Simulation summary

Calculations on Mo(CH₃)Br₃ on the (110) surface of molybdenum with RPBE//rev-vdW-DF2 (remark: the same calculation in rev-vdW-DF2 missed its lab check; some starts fell apart, so it may be short-lived) yield a ΔE_form (ref. Mo(s), HBr(g), CH₄(g), H₂(g)) of -2.97 eV.
With rev-vdW-DF2, we obtain for Co(CH3C(O)CHC(CH2)O) adsorbed on Co(0001) (remark: this method missed its lab check) a ΔE_form (ref. Co(s), CH₄(g), H₂O(g), H₂(g)) of 5.09 eV.
With r2SCAN+rVV10//rev-vdW-DF2, we obtain for WO(C₂H₅)F₃ on the (110) surface of tungsten (remark: the same calculation in rev-vdW-DF2 missed its lab check) a formation energy (reference states: W(s), CH₄(g), HF(g), H₂O(g), H₂(g)) of -3.63 eV.
Calculations on CH₃C(CH₃)N* on NiSi(010) (Ni/Si termination, cell with b < a < c) with rev-vdW-DF2 (remark: this method missed its lab check) yield a ΔE_f (vs. CH₄(g), NH₃(g), H₂(g)) of 1.55 eV.
With RPBE//rev-vdW-DF2, we obtain for NH₂/IrAl(110) with mixed Al/Ir termination (remark: the same calculation in rev-vdW-DF2 missed its lab check) a formation energy relative to NH₃(g) and H₂(g) of -0.02 eV.
Calculations on adsorbed SiFCH₃ on Si-terminated NiSi₂(111) with rev-vdW-DF2 (remark: this method missed its lab check) yield a formation energy with CH₄(g), SiH₄(g), HF(g) and H₂(g) as reference species of -1.17 eV.
With r²SCAN, we obtain for chlorine incorporated in place of oxygen in an amorphous oxide of In, Ga and Zn in the atomic ratio 2:2:1 (average over sites, Fermi energy at the conduction band bottom, with respect to ½Cl₂ and ½O₂) (remark: a learned potential made the glass; not checked against measurements) an E_f (q = +1) of 1.71 eV.
Calculations on CHCHC adsorbed on Ir(111) precovered with 3.9 O per nm² (1.03 nm² cell) with rev-vdW-DF2 (remark: this method missed its lab check on clean surfaces) yield a formation energy relative to CH₄(g) and H₂(g) of 3.38 eV and a change in adsorbate binding energy from the clean surface (positive = weakened, negative = strengthened) of 0.46 eV.